Calculated properties

crystal  case  functional  remark  result
α-cristobalite SiO2(101) with 4.9 single silanols per nm²  Cl atom (bonded to Al; accepting an H bond from O; one of 2 alike) of intact adsorbed AlMeCl2, coverage 0.61 per nm²  r2SCAN on r2SCAN+rVV10 geometries  -  Bader charge of Cl (ground state) -0.81 e; Bader charge of Cl (with the core hole, counting its charge) 0.02 e; adsorbate's gain of Bader electrons with the core hole (which overstates the charge transfer) 0.08; range of the initial-state Cl 2p3/2 shifts over the like atoms (highest less lowest) 0.19 eV
clean Ir(111) surface  Cl atom (in Cl3Ge; bonded to Ge) of reacted GeCl4 (split into Cl3Ge (on Ir) and Cl (on Ir)), adsorbed at a surface density of 0.98 × 10¹⁴ per cm²  r2SCAN on r2SCAN+rVV10 geometries  other products may be lower  Bader charge of Cl (ground state) -0.50 e
bare Ru(0001)  Cl atom (bonded to 3 Ru of the surface) of reacted Si(nPr)Cl3 (split into C3H7Cl2Si (on Ru) and Cl (on Ru)), coverage 0.99 per nm²  r2SCAN on r2SCAN+rVV10 geometries  other products may be lower  Bader charge of Cl (ground state) -0.48 e; Bader charge of Cl (with the core hole, counting its charge) -0.04 e; adsorbate's gain of Bader electrons with the core hole (which overstates the charge transfer) 0.61
hydroxylated monoclinic HfO₂ (1̄11) facet with 2.3 terminal OH and 2.3 μ-OH groups per nm²  Cl atom (in ClF, which has no bond to the surface; bonded to F) of reacted ClF3 (split into ClF2 (on Hf) and F (on Hf)), adsorbed at a surface density of 0.76 × 10¹⁴ per cm²  r2SCAN on r2SCAN+rVV10 geometries  other products may be lower  Bader charge of Cl (ground state) 0.37 e